With DFT-LDA, we obtain for Pt2Au19Cu14 [R-3] (far pair) an electronic density of states near the Fermi level (within about 0.4 eV) of 0.298 states/eV per atom.